AgTeO<sub>3</sub> [#11], Zn<sub>Ag</sub> (6-fold site), 1 in 8 by DFT-HSE06 (remark: doubtful: it includes the strain energy of another functional's geometry) → ΔE<sub>sub</sub> -0.35 eV
Sc3FeC3 [Cmcm], Mo substituting for Fe, 1 in 4 by DFT-PBEsol → ΔE<sub>sub</sub> 0.38 eV
In<sub>5</sub>GaP<sub>5</sub>Sb [#25], Si<sub>P</sub> (site 3 of 5), 1 in 20 by MACE-MPA-0 (machine-learned potential) → ΔE<sub>sub</sub> 1.20 eV
InGaSe<sub>2</sub> [#25], Cd<sub>Ga</sub> (site 2 of 2), 1 in 8 by HSE06+D3(BJ) (remark: doubtful: it includes the strain energy of another functional's geometry) → ΔE<sub>sub</sub> 1.24 eV
NaFeS2O8 [C2/m], Ru substituting for Fe, 1 in 4 by DFT-PBEsol (remark: not the ground state) → ΔE<sub>sub</sub> 1.47 eV
ScRh<sub>3</sub>B<sub>4</sub> [#176], Mg<sub>Sc</sub>, 1 in 4 by DFT-PBEsol → ΔE<sub>sub</sub> 2.13 eV
GaAlO<sub>2</sub> [#166], F<sub>O</sub>, 1 in 14 by MS1 (remark: doubtful: it includes the strain energy of another functional's geometry) → ΔE<sub>sub</sub> 0.15 eV
TaNbMoP<sub>3</sub> [#156], Te<sub>P</sub> (next to 3 Nb and 3 Ta), 1 in 12 by DFT-PBEsol (remark: doubtful: two programs disagree under PBEsol) → ΔE<sub>sub</sub> 2.66 eV
MgHg<sub>3</sub>Te<sub>4</sub> [#215], Ag<sub>Hg</sub>, 1 in 12 by DFT-r2SCAN → ΔE<sub>sub</sub> 0.58 eV
3R-gallium monoselenide, Cr<sub>Ga</sub> (site 1 of 2), 1 in 14 by MACE-MPA-0+D3(BJ) (machine-learned potential) → ΔE<sub>sub</sub> 1.86 eV
chalcopyrite silver indium disulfide [#122], Cd<sub>Ag</sub>, 1 in 8 by PET-OMAD-S (machine-learned potential) → ΔE<sub>sub</sub> -0.40 eV
Ag<sub>2</sub>In<sub>2</sub>Se<sub>3</sub>Te [#5], As<sub>Te</sub>, 1 in 4 by DFT-r2SCAN → ΔE<sub>sub</sub> 1.20 eV
BaZn2AlSn [I4mm], In substituting for Al, 1 in 5 by vdW-DF3-opt1 (remark: doubtful: it includes the strain energy of another functional's geometry) → ΔE<sub>sub</sub> -0.12 eV
TiCr<sub>2</sub> [#227], Sn<sub>Ti</sub>, 1 in 8 by r2SCAN+SOC → ΔE<sub>sub</sub> 0.61 eV
Hf<sub>5</sub>Zn [#65], Zr<sub>Hf</sub> (site 1 of 3), 1 in 30 by PET-OMAD-S (machine-learned potential) → ΔE<sub>sub</sub> -0.14 eV
Cu<sub>2</sub>HgSnS<sub>4</sub> [#121], Ga<sub>Sn</sub>, 1 in 4 by optB88-vdW (remark: doubtful: it includes the strain energy of another functional's geometry) → ΔE<sub>sub</sub> -0.65 eV